Simulation summary

reaction MoO2(acac)2* → MoO2(CH3C(O)CC(CH3)O)(acac)* + H* on Mo(110) precovered with 1.1 acac per nm², 1.75 nm² cell, acac: acetylacetonate by optB88-vdW//rev-vdW-DF2 (remark: the same calculation in rev-vdW-DF2 missed its lab check on clean surfaces' barriers; the barrier may be far too high, as the path may not begin at the reactant's lowest pose; the search may have missed a lower arrangement of the layer; the clean surface's value is doubtful) -> transition-state destabilisation relative to the clean surface, both energies referenced to the gas (positive = less stable) -0.05 eV
reaction Ru(CH2CHCH2)2(cod)* + O* → Ru(CH2CHCH2)(cod)* + CH2CHCH2O* on Ru(0001) precovered with 7.5 O per nm², 1.59 nm² cell, cod: 1,5-cyclooctadiene by RPBE//rev-vdW-DF2 (remark: the barrier may be too high, as the path starts above the reactants' lowest state; only an estimate, as no saddle converged; the clean surface's cell may differ in width; the clean surface's value is doubtful) -> transition-state destabilisation relative to the clean surface, both energies referenced to the gas (positive = less stable) 0.95 eV
the reaction IrCp(CO)2* → IrCp(CO)* + CO* on Ir(111) precovered with 1.2 (Cp) per nm², 1.61 nm² cell by rev-vdW-DF2 (remark: this method missed its lab check on clean surfaces' barriers; it binds differently on the clean surface) -> transition-state destabilisation relative to the clean surface, both energies referenced to the gas (positive = less stable) 0.29 eV
the reaction Al(CH3)2Cl* → Al(CH3)2* + Cl* on Al/Ni-terminated NiAl(110) precovered with 2.4 dmap per nm², 1.64 nm² cell, dmap: 1-dimethylamino-2-propoxide by optB88-vdW//rev-vdW-DF2 (remark: the same calculation in rev-vdW-DF2 missed its lab check on clean surfaces' barriers; the layer has a lower arrangement that the search missed; the clean surface's cell may differ in width) -> transition-state destabilisation relative to the clean surface, both energies referenced to the gas (positive = less stable) 0.44 eV
reaction Pt(PF3)* → Pt* + PF3* on Si-terminated PtSi(011) (axes b < a < c) precovered with 12.7 Pt per nm², simulation cell of 1.58 nm² in the surface plane by rev-vdW-DF2 (remark: this method missed its lab check on clean surfaces' barriers; the layer has a lower arrangement that the search missed; the barrier may be far too high, as the path may not begin at the reactant's lowest pose; the surface itself rearranges; counts from the reactant's rearranged layer; the top may be too high, as its layer is in a higher form than the reactant's; the layer is metastable; only an estimate, as no saddle converged) -> transition-state destabilisation relative to the clean surface, both energies referenced to the gas (positive = less stable) -1.05 eV
the reaction Ni(CH2CHCH2)2* → Ni(CH2CHCH2)(CH2CHCH)* + H* on Ni-terminated δ-Ni2Si(100) (axes b < a < c) precovered with 13.4 Si per nm², 1.05 nm² cell by optB88-vdW//rev-vdW-DF2 (remark: the same calculation in rev-vdW-DF2 missed its lab check on clean surfaces' barriers; the surface itself rearranges; it binds differently on the clean surface) -> transition-state destabilisation relative to the clean surface, both energies referenced to the gas (positive = less stable) 0.51 eV
reaction SiH3CH3* → CH3* + SiH3* on Si-terminated IrSi(011) (axes b < a < c) precovered with 5.1 F per nm², simulation cell of 1.57 nm² in the surface plane by optB88-vdW//rev-vdW-DF2 (remark: the same calculation in rev-vdW-DF2 missed its lab check on clean surfaces' barriers; the barrier may be too high, as the path starts above the reactants' lowest state; the surface itself rearranges; the layer rearranges into a higher form than its reference, and a lower one may exist; the clean surface's value is doubtful) -> transition-state destabilisation relative to the clean surface, both energies referenced to the gas (positive = less stable) 1.00 eV
the reaction SiH3N(CH3)2* → SiH2N(CH3)2* + H* on Si-terminated CoSi2(111) precovered with 1.3 iPr-amd per nm², 1.49 nm² cell, iPr-amd: N,N'-diisopropylacetamidinate by rev-vdW-DF2 (remark: this method missed its lab check on clean surfaces' barriers; the clean surface was searched harder than the layer; the clean surface's cell may differ in width; the clean surface's value is doubtful) -> transition-state destabilisation relative to the clean surface, both energies referenced to the gas (positive = less stable) 0.79 eV
reaction Ti(N(CH3)2)3(Cp)* → Ti(N(CH3)2)2(Cp)* + N(CH3)2* on Si-terminated C54-TiSi2(111) precovered with 7.7 CH3 per nm², simulation cell of 1.82 nm² in the surface plane by optB88-vdW//rev-vdW-DF2 (remark: the same calculation in rev-vdW-DF2 missed its lab check on clean surfaces' barriers; the barrier may be too high, as the path starts above the reactants' lowest state; the surface itself rearranges; the layer rearranges into a higher form than its reference, and a lower one may exist; it binds differently on the clean surface) -> transition-state destabilisation relative to the clean surface, both energies referenced to the gas (positive = less stable) 1.95 eV
step TiBr₄* + H* → TiBr₃* + HBr* on Al-terminated Al₃Ti(110) at a pre-existing H coverage of 17.1 per nm², simulation cell of 1.4 nm² in the surface plane by optB88-vdW//rev-vdW-DF2 (remark: the same calculation in rev-vdW-DF2 missed its lab check on clean surfaces' barriers; the barrier may be too high, as the path starts above the reactants' lowest state; the layer rearranges into a higher form than its reference, and a lower one may exist; the search may have missed a lower arrangement of the layer; it binds differently on the clean surface; the clean surface's value is doubtful) -> transition-state destabilisation relative to the clean surface, both energies referenced to the gas (positive = less stable) 1.71 eV
H loss from Si₃H₈* to give SiH₃SiH₂SiH₂* and H* on the Si-terminated (101̄2) facet of NbSi₂ already carrying 16.3 F adatoms per nm², simulation cell of 1.53 nm² in the surface plane by RPBE//rev-vdW-DF2 (remark: the layer has a lower arrangement that the search missed; the barrier may be far too high, as the path may not begin at the reactant's lowest pose; the surface itself rearranges; counts from the reactant's rearranged layer; the top may be too high, as its layer is in a higher form than the reactant's; may include a further rebuilding of the surface; it binds differently on the clean surface) -> transition-state destabilisation relative to the clean surface, both energies referenced to the gas (positive = less stable) 3.18 eV
reaction Al(CH3)2Cl* → Al(CH3)2* + Cl* on Al-terminated γ-TiAl(110) precovered with 4.4 N(CH3)2 per nm², simulation cell of 1.37 nm² in the surface plane by r²SCAN+rVV10//rev-vdW-DF2 (remark: the same calculation in rev-vdW-DF2 missed its lab check on clean surfaces' barriers; the saddle has no imaginary mode on a rigid slab; the layer rearranges into a higher form than its reference, and a lower one may exist; the slab's lower magnetic state isn't used; it binds differently on the clean surface) -> transition-state destabilisation relative to the clean surface, both energies referenced to the gas (positive = less stable) 1.43 eV
the reaction Cu(dmap)2* → Cu(CH3N(CH3)CH2CH(CH2)O)(dmap)* + H* on Al-terminated θ-CuAl2(001) precovered with 2.7 CH3CH(CH2)CH3 per nm², 1.83 nm² cell, dmap: 1-dimethylamino-2-propoxide by RPBE//rev-vdW-DF2 (remark: the surface itself rearranges; the layer rearranges into a higher form than its reference, and a lower one may exist; the search may have missed a lower arrangement of the layer; it binds differently on the clean surface) -> transition-state destabilisation relative to the clean surface, both energies referenced to the gas (positive = less stable) 2.61 eV
reaction SiH3CH3* → CH3* + SiH3* on Ni/Si-terminated NiSi(111) precovered with 1.9 (EtCp) per nm², simulation cell of 1.54 nm² in the surface plane by rev-vdW-DF2 (remark: this method missed its lab check on clean surfaces' barriers; the clean surface was searched harder than the layer; only an estimate, as no saddle converged; it binds differently on the clean surface; the clean surface's cell may differ in width) -> transition-state destabilisation relative to the clean surface, both energies referenced to the gas (positive = less stable) -0.36 eV
H loss from SiH₄* to give SiH₃* and H* on the Si-terminated (101̄2) facet of TaSi₂ already carrying 7.9 Br adatoms per nm², simulation cell of 1.53 nm² in the surface plane by optB88-vdW//rev-vdW-DF2 (remark: the same calculation in rev-vdW-DF2 missed its lab check on clean surfaces' barriers; the layer has a lower arrangement that the search missed; the surface itself rearranges; the layer rearranges into a higher form than its reference, and a lower one may exist; may include a further rebuilding of the surface; getting through the layer probably has a higher barrier; it binds differently on the clean surface) -> transition-state destabilisation relative to the clean surface, both energies referenced to the gas (positive = less stable) 1.88 eV
surface reaction SiH₂Cl₂* → SiH₂Cl* + Cl* on CoSi (100), Co/Si-terminated, carrying 1.9 Cp per nm² beforehand, simulation cell of 1.56 nm² in the surface plane by rev-vdW-DF2 (remark: this method missed its lab check on clean surfaces' barriers; the barrier may be too high, as the path starts above the reactants' lowest state; the clean surface's value is doubtful; the clean surface's cell may differ in width) -> transition-state destabilisation relative to the clean surface, both energies referenced to the gas (positive = less stable) -0.14 eV
reaction Rh(CH₂CHCH₂)₃* + O* → Rh(CH₂CHCH₂)₂* + CH₂CH(CH₂)O* on Rh(211) precovered with 7.9 O per nm², simulation cell of 1.78 nm² in the surface plane by RPBE//rev-vdW-DF2 (remark: the barrier may be far too high, as the path may not begin at the reactant's lowest pose; the surface itself rearranges; the layer rearranges into a higher form than its reference, and a lower one may exist; only an estimate, as no saddle converged; it binds differently on the clean surface; the clean surface's cell may differ in width; the clean surface's value is doubtful) -> transition-state destabilisation relative to the clean surface, both energies referenced to the gas (positive = less stable) 4.51 eV
reaction H2* → 2 H* on Al/Ir-terminated IrAl(110) precovered with 3.9 Al per nm², simulation cell of 1.02 nm² in the surface plane by r²SCAN+rVV10//rev-vdW-DF2 (remark: the same calculation in rev-vdW-DF2 missed its lab check on clean surfaces' barriers; the clean surface's value is doubtful; it binds differently on the clean surface) -> transition-state destabilisation relative to the clean surface, both energies referenced to the gas (positive = less stable) 1.13 eV
the reaction WF6* → WF5* + F* on Si-terminated tetragonal WSi2(112) precovered with 18.5 W per nm², 1.24 nm² cell by optB88-vdW//rev-vdW-DF2 (remark: the same calculation in rev-vdW-DF2 missed its lab check on clean surfaces' barriers; the layer is metastable; only an estimate, as no saddle converged; it binds differently on the clean surface; the clean surface's value is doubtful) -> transition-state destabilisation relative to the clean surface, both energies referenced to the gas (positive = less stable) -3.63 eV